DFT results

* cubic Fe3O4, +3% uniaxial strain along [001]: DFT-r2SCAN magnetic moment 2.00 μB/atom [lab value: unstrained Fe3O4 (spinel, Fd-3m): saturation moment per atom = 0.6 μB]
* AlFe3 (Fm-3m): DFT-HSE06 magnetic moment 2.12 μB/atom [lab value: saturation moment per atom = 1.3 μB]
* FeIr3 (P2/m): PBEsol+SOC magnetic moment 0.00 μB/atom
* MnPb2 (I4/mcm): DFT-r2SCAN magnetic moment 0.00 μB/atom